DFT-r2SCAN run on CaRh₃B₂ in P6/mmm finished: phonon-limited resistivity at 300 K = 9 μΩ cm
DFT-r2SCAN run on Pt3In7 in Im-3m finished: phonon-limited resistivity at 300 K = 14 μΩ cm
PBEsol + spin-orbit coupling run on half-Heusler MgPdSb finished: phonon-limited resistivity at 300 K = 11 μΩ cm
DFT-PBEsol run on MnAu2 in I4/mmm finished: phonon-limited resistivity at 300 K = 4 μΩ cm
DFT-r2SCAN run on Pt₃Si in C2/m finished: phonon-limited resistivity at 300 K = 28 μΩ cm
DFT-r2SCAN run on SrPd₂Si₂ in I4/mmm finished: phonon-limited resistivity at 300 K = 23 μΩ cm
DFT-r2SCAN run on TbRu₂CP in Cmcm finished: phonon-limited resistivity at 300 K = 30 μΩ cm
DFT-r2SCAN run on Ca2PtGe3 in P6/mmm finished: phonon-limited resistivity at 300 K = 33 μΩ cm
DFT-r2SCAN run on Sr₃Al₂Ge₂ in Immm finished: phonon-limited resistivity at 300 K = 65 μΩ cm
DFT-r2SCAN run on ZrAgSn₂ in P4/nmm finished: phonon-limited resistivity at 300 K = 30 μΩ cm
DFT-r2SCAN run on rock-salt YSe in Fm3̄m finished: phonon-limited resistivity at 300 K = 39 μΩ cm
DFT-r2SCAN run on In3Se4 in R-3m finished: phonon-limited resistivity at 300 K = 100 μΩ cm
DFT-r2SCAN run on TbRu2Si2 in I4/mmm finished: phonon-limited resistivity at 300 K = 15 μΩ cm
DFT-PBEsol run on Heusler Co₂MnSi in Fm3̄m finished: phonon-limited resistivity at 300 K = 11 μΩ cm; vs expt.: resistivity = 21.7 μΩ cm (full-Heusler, 300 K, given as conductivity)
DFT-r2SCAN run on ZrTaN in P4/nmm finished: phonon-limited resistivity at 300 K = 21 μΩ cm
PBEsol + spin-orbit coupling run on LaPdSb₂ in P4/nmm finished: phonon-limited resistivity at 300 K = 110 μΩ cm
DFT-r2SCAN run on La₁₀Sn₄O₃ in I4/mmm finished: phonon-limited resistivity at 300 K = 85 μΩ cm
DFT-r2SCAN run on Zr₄GaN₂ in Cmcm finished: phonon-limited resistivity at 300 K = 38 μΩ cm
DFT-r2SCAN run on NiPdAs in P6̄2m finished: phonon-limited resistivity at 300 K = 39 μΩ cm
DFT-r2SCAN run on Li₂AgPb in F4̄3m finished: phonon-limited resistivity at 300 K = 12 μΩ cm
DFT-r2SCAN run on MgAg4Zn4 in I4/mmm finished: phonon-limited resistivity at 300 K = 6 μΩ cm
DFT-r2SCAN run on SmRh₃C in Pm3̄m finished: phonon-limited resistivity at 300 K = 22 μΩ cm
PBEsol + spin-orbit coupling run on Mg₃PtAu₂ in P4/mmm finished: phonon-limited resistivity at 300 K = 9 μΩ cm
DFT-r2SCAN run on Sc6As5S in C2/m finished: phonon-limited resistivity at 300 K = 16 μΩ cm